{"compound": "GeSi3O8", "space_group": "P-4", "system": "+2% uniaxial strain along [100]", "method": "GGA-PBEsol", "electron effective mass [m_e]": 0.60}
{"compound": "ordered Al0.5In0.5GaO3", "space_group": "No. 164", "system": "+1% biaxial strain in the (0001) plane, other dimensions held", "method": "GGA-PBEsol", "electron effective mass [m_e]": 0.23}
{"compound": "AlTaO4", "space_group": "No. 36", "system": "-0.75% biaxial strain in the (001) plane", "method": "r²SCAN", "remark": "doubtful", "electron effective mass [m_e]": 2.33}
{"compound": "Pb4SnTe5", "space_group": "No. 12", "system": "+1% biaxial strain in the (100) plane", "method": "GGA-PBEsol", "electron effective mass [m_e]": 0.12}
{"compound": "ScInGa2O6", "space_group": "R3", "method": "GGA-PBEsol", "electron effective mass [m_e]": 0.29}
{"compound": "Li2HCl", "space_group": "No. 127", "method": "WC", "electron effective mass [m_e]": 0.46}
{"compound": "NaTlSb2S4", "space_group": "No. 12", "method": "PBE+D3", "electron effective mass [m_e]": 0.21}
{"compound": "YSc2InN4", "space_group": "No. 139", "method": "GGA-PBE", "electron effective mass [m_e]": 0.32}
{"compound": "ordered Hf0.75Zr0.25S2", "space_group": "No. 10", "method": "GLLB-SC", "remark": "doubtful", "electron effective mass [m_e]": 0.64}
{"compound": "CsSbSe2", "space_group": "No. 13", "method": "WC", "electron effective mass [m_e]": 0.57}
{"compound": "ScBN2", "space_group": "No. 156", "method": "GGA-PBEsol", "remark": "doubtful", "electron effective mass [m_e]": 0.92}
{"compound": "ordered W0.5Mo0.5Se1.25Te0.75", "space_group": "No. 156", "system": "+2.4% shear strain between [11-20] and [1-100]", "method": "DFT-LDA", "remark": "doubtful: the gap is so narrow that the bands may be inverted", "electron effective mass [m_e]": 0.68}
{"compound": "InB3N4", "space_group": "No. 187", "method": "vdW-DF-cx", "remark": "doubtful: the gap is so narrow that the bands may be inverted", "electron effective mass [m_e]": 0.19}
{"compound": "InNbC2", "space_group": "No. 186", "method": "RPBE", "electron effective mass [m_e]": 0.47}
{"compound": "ordered Hf0.25Ti0.75O2", "space_group": "No. 12", "system": "+2.4% shear strain between [001] and [010]", "method": "GLLB-SC", "remark": "doubtful", "electron effective mass [m_e]": 1.23}
{"compound": "SiH", "space_group": "No. 164", "system": "-3% biaxial strain in the (0001) plane, other dimensions held", "method": "r²SCAN", "electron effective mass [m_e]": 0.29}